Simulation summary

Q: What does hybrid DFT (HSE06) give for a substitutional silver dopant in c-silicon (lowest-energy configuration for each charge state) (remark: the spin is unsure)?
A: The ε(-1/-2) − E_VBM at ΔV/V = +1.5% (hydrostatic) is 1.129 eV.